Calculated properties

rutile TiO₂ (P4₂/mnm) | DFT-LDA (remark: doubtful: it includes the strain energy of another functional's geometry) | E_f -3.43 eV atom⁻¹; vs experiment: formation enthalpy -218 kcal/mol (rutile, 298 K)